With SevenNet-l3i5 (machine-learned potential), we obtain for Ca2 Ir4 Li1 Si3 in P4̄m2, No. 115 an energy of formation of -0.82 eV/atom. In the lab, CuS (covellite, P63/mmc) shows a formation enthalpy of -53.1 kJ/mol (298.15 K). With TM, we obtain for CuS in F-43m an energy of formation of -0.11 eV/atom. With MACE-MPA-0 (machine-learned potential), we obtain for Cu3 Ti1 in Pmmn, No. 59 an energy of formation of -0.10 eV/atom. With PET-MAD-S 1.6 (machine-learned potential), we obtain for CsPtF6 in R-3m an energy of formation of -1.95 eV/atom. With HSE06, we obtain for Cd4 Mg2 S1 Se4 Te1 in Cm, No. 8 (remark: doubtful: it includes the strain energy of another functional's geometry) an energy of formation of -0.93 eV/atom. Calculations on Ge2 Hf1 Ru2 in I4/mmm, No. 139 with MS0 yield an energy of formation of -0.47 eV/atom. With r2SCAN, we obtain for VFe5Cu2 in I4/mmm (remark: doubtful: it includes the strain energy of another functional's geometry) an energy of formation of 0.10 eV/atom. Calculations on Se4 Ta1 Ti1 in P2/m, No. 10 with HSE06+D3(BJ) (remark: doubtful: it includes the strain energy of another functional's geometry) yield an energy of formation of -1.07 eV/atom. Calculations on N6 Ta1 Ti1 W4 in P6̄m2, No. 187 with HSE06 (remark: doubtful: it includes the strain energy of another functional's geometry) yield an energy of formation of -0.58 eV/atom. Calculations on Ga1 Mo1 O4 in Cmmm, No. 65 with RPA@r2SCAN yield an energy of formation of -1.95 eV/atom. Calculations on Co1 Cu1 W1 in I4mm, No. 107 with r2SCAN+rVV10 yield an energy of formation of 0.35 eV/atom. With LDA, we obtain for Fe6 Mn1 in C2/m, No. 12 (remark: not the ground state; doubtful: it includes the strain energy of another functional's geometry) an energy of formation of -0.08 eV/atom. Calculations on Hf4NiSb in P4/mcc with LDA (remark: doubtful: it includes the strain energy of another functional's geometry) yield an energy of formation of -0.34 eV/atom. Calculations on Co2 Mo1 Ti3 in P3̄m1, No. 164 with RPA@r2SCAN yield an energy of formation of -0.29 eV/atom. Calculations on Ag1 Ba4 Cu1 O8 Sb2 in I4/mmm, No. 139 with BLYP (remark: doubtful: it includes the strain energy of another functional's geometry) yield an energy of formation of -1.68 eV/atom. Calculations on NiAuAgSn2 in P3m1 with PET-OMat-S (machine-learned potential) yield an energy of formation of -0.02 eV/atom. With PET-OMat-S (machine-learned potential), we obtain for Cd6 S7 Se2 Te1 Zn4 in Pm, No. 6 an energy of formation of -0.62 eV/atom. With AM05, we obtain for Bi1 Li5 O5 in C2/m, No. 12 (remark: doubtful: it includes the strain energy of another functional's geometry) an energy of formation of -1.61 eV/atom. Calculations on Al1 Cr2 In1 Se6 in Cm, No. 8 (ferromagnetic order) with HSE06 (remark: doubtful: it includes the strain energy of another functional's geometry) yield an energy of formation of -0.82 eV/atom. With MACE-MPA-0 (machine-learned potential), we obtain for Co1 Ni6 Rh1 in P4/mmm, No. 123 an energy of formation of 0.03 eV/atom. With HSE06, we obtain for Sn2S3Te in P3m1 (remark: doubtful: it includes the strain energy of another functional's geometry) an energy of formation of -0.26 eV/atom. With HSE06, we obtain for Al1 O2 Tl1 in Ima2, No. 46 an energy of formation of -2.20 eV/atom. Calculations on NbCoPtAl in F-43m with BLYP yield an energy of formation of -0.49 eV/atom. Calculations on Fe2 Mn5 Pt3 in P4/mmm, No. 123 with OFR2 (remark: doubtful: it includes the strain energy of another functional's geometry) yield an energy of formation of -0.18 eV/atom. With r2SCAN, we obtain for Ag3 Ge1 in P6₃/mmc, No. 194 an energy of formation of 0.13 eV/atom. Calculations on As1 Ga6 P4 Sb1 in C222, No. 21 with vdW-DF-C09 yield an energy of formation of -0.29 eV/atom. Calculations on Cd8 S6 Se1 Te1 in Pm, No. 6 with LDA (remark: doubtful: it includes the strain energy of another functional's geometry) yield an energy of formation of -0.60 eV/atom. With PBEsol, we obtain for Ba1 Rh1 Sn1 Sr1 in R3m, No. 160 an energy of formation of -0.45 eV/atom. With r2SCAN-L, we obtain for Ag1 Au1 Ni1 Sn1 in P3m1, No. 156 an energy of formation of 0.18 eV/atom. With HSE06, we obtain for Sc4NO3 in Pm-3m an energy of formation of -2.79 eV/atom. Calculations on Ta4Mo2C3 in P3m1 with PBEsol yield an energy of formation of -0.50 eV/atom. With PBEsol+D3, we obtain for SiSSe in Ima2 an energy of formation of -0.57 eV/atom.